Calculated properties

Compound; Symmetry; System; Functional; Remark; Result
Ti4C2SbP; P-6m2; Pb_Sb, 1/4 substitution; vdW-DF3-opt1; doubtful: it includes the strain energy of another functional's geometry; substitution energy E_sub 0.39 eV
InAl3As3Sb; Cm; (010) slab, d_slab = 10.4 Å; PET-MAD-S 1.6+D3(BJ) (machine-learned potential); -; surface formation energy 0.82 J/m2
KLaTa2O6; Fm-3m; -; PBEsol; -; formation enthalpy -2.86 eV per atom
Nb4TeSe3S4; Pm; -; r2SCAN+D3(BJ); doubtful: it includes the strain energy of another functional's geometry; formation enthalpy -1.06 eV per atom
Pt3CuAl2; P4/mmm; -; r2SCAN; -; "unit-cell parameter a 2.848 Å; lattice parameter c 10.36 Å"
barium zirconate; R-3c; (11-20) slab, d_slab = 8.9 Å; r2SCAN; -; surface formation energy 1.34 J/m2
SrCuGe; I4_1md; (110) slab, d_slab = 7.6 Å; PBEsol; -; workfunction 3.42 eV
Ba2Pt2Al; R-3m; (11-20) slab, d_slab = 4.4 Å; HISS; -; theoretical energy band gap 0.00 eV
Ti6PtGe2; P-62m; (10-10) surface, 18.6 Å film; LDA; -; workfunction 3.75 eV
CuPt-ordered Ga2PAs; R3m; neutral Ga-on-As antisite, 28-atom cell, from the pure elements; r2SCAN; -; formation energy 2.55 eV
Si2C; Cm; N substituting for C (site 3 of 4), 12.5% N; r2SCAN; -; "unit-cell parameter a 14.56 Å; b-axis length 3.330 Å; lattice parameter c 7.216 Å; average distance from the dopant site to its nearest neighbor 1.580 Å; ΔV_atom/V_atom -0.400 %"
Sn5BiSe6; C2/m; (010) slab, d_slab = 6.2 Å; HSE12; doubtful; N(E) within ~0.2 eV of EF 0.182 states/eV per atom
Hf3ZrCo2; Pmc2_1; (110) slab, d_slab = 3.8 Å; HISS; -; N(E) within ~0.2 eV of EF 0.925 states/eV per atom
SrY3Zn4; P4/mmm; neutral Va_Sr, periodic cell with 32 atoms; r2SCAN+rVV10; -; N(E) within ~0.4 eV of EF 0.714 states/eV per atom
MnP-type zirconium monotelluride; -; (110) slab, d_slab = 10.0 Å; PET-MAD-S 1.6 (machine-learned potential); -; surface formation energy 1.13 J/m2
Bi2InS4I; C2/m; (010) slab, d_slab = 3.9 Å; PBEsol; -; electron affinity 4.10 eV
Ba2ZnBiSb; Cmc2_1; -; r2SCAN; doubtful: the gap is so narrow that the bands may be inverted; hole effective mass mh* harmonically averaged over directions 0.203 m0
Ta2TiW3Mo10; Pmmm; -; EAM (force field); -; V/N 16.1 Å³ per atom
Sr3GeO5; P-43m; Al substituting for Ge, 1 in 4; r2SCAN; -; "unit-cell parameter a 5.290 Å; average distance from the dopant site to its 4 nearest neighbors 1.769 Å; ΔV_atom/V_atom -0.756 %"
HgZnS2; Pna2_1; (010) slab, d_slab = 11.9 Å; LDA; -; electron affinity 4.85 eV
RbSO2H; C2/m; N_O (site 2 of 3), 1/16 substitution; SevenNet-0+D3(BJ) (machine-learned potential); -; substitution energy E_sub 4.56 eV
TaMn; Pm-3m; (110) slab, d_slab = 12.8 Å; r2SCAN; -; workfunction 4.76 eV
FeCo8; I4/mmm; (100) slab, d_slab = 11.1 Å; r2SCAN; -; workfunction 4.49 eV
Ti3NbNiCu3; Pmm2; -; r2SCAN; -; V/N 14.2 Å³ per atom